Computed values

## HN(CH3)2 adsorbed on Mo(321)
rev-vdW-DF2 results
minimum bond length from adsorbed-species nitrogen to surface molybdenum: 2.29 Å
d(C–N) in the adsorbate: 1.48 Å